Computed values

When the (100) surface of Zr2MoGe2 (space group P4/mbm) (6.8 Å film) is calculated with vdW-DF3-opt2, the work function is 4.2 eV.
When the (110) surface plane of beta-cristobalite-type GeO2 (space group I-42d) (9.0-Å-thick slab) is calculated with r²SCAN, the ionization potential is 8.5 eV.